First-principles data

## Mn<sub>2</sub>ZrSnO<sub>6</sub> [R3]
rigid-ion Morse (force field) results
C44: 106.5 GPa
Poisson's ratio (Voigt–Reuss–Hill average): 0.275
longitudinal wave velocity of the polycrystalline aggregate: 7.155 km s⁻¹
speed of sound (shear waves, polycrystal): 3.989 km s⁻¹
elastic Debye temperature θ<sub>D</sub>: 576.3 K

## Y3TlZnP4 [P-43m], +0.8% biaxial strain in the (001) plane
PBE results
computed smallest direct gap: 1.780 eV

## TiWCr2C2 [P4mm], +0.75% uniaxial strain along [110]
PBEsol results
average transverse strain: -0.134 %

## HfSiC2 [P63mc]
PBEsol results
lowest zone-centre optic mode frequency (negative when imaginary): 45.76 cm-1

## HfVN<sub>2</sub> [Pmma], Pmm2 configuration, 67% heteroatomic pairs
PBE results
magnetic moment: 0.17 μB per atom

## zinc telluride, (001) plane strained biaxially by +1%, remaining dimensions unchanged
PBE results
remark: doubtful
static dielectric constant: 12.5
measured: unstrained ZnTe (zincblende, F-43m): static permittivity = 10.4

## ScGa<sub>2</sub>AlN<sub>4</sub> [Pm]
LDA results
remark: doubtful: it includes the strain energy of another functional's geometry
formation energy: -1.30 eV/atom

## Hf<sub>2</sub>Ta<sub>3</sub>Nb<sub>2</sub>C<sub>7</sub> [I4mm], +2% equibiaxial strain in (001)
PBEsol results
out-of-plane strain ε<sub>⊥</sub> for the (001) orientation: -0.688 %